First-principles data

HSE06+D3(BJ) run on Ta4MoSSe9 (space group Cm), Bi on the Se site (site 9 of 9), 1/27 substitution (remark: doubtful: this method may have relaxed the cell to another structure than the given one) finished: substitution energy = 2.20 eV